Computed values

Compound  Case  Functional  Remark  Core-level N 1s binding energy (from the vacuum level of the adsorbate-free surface, calibrated to one measured line) [eV]  Core-level N 1s binding-energy shift (relative to the substrate's own line) [eV]
AlN(10-10) with one NH<sub>2</sub> adsorbed at each top-layer Al site and one H at each top-layer N site  surface N atom (bonded to 2 H and Al, and to Al of the adsorbate; donating 2 H bonds to N; level with the adsorbate-free surface's top heavy atom) beside the adsorbed product of the step N-H* + AlMe2(OiPr) → N-AlMe(OiPr)* + CH4, coverage 1.08 per nm²  HSE06 ΔSCF on r2SCAN+rVV10 geometries  its lab check passed, but had no case like this; the product may have lower forms  402.72  1.79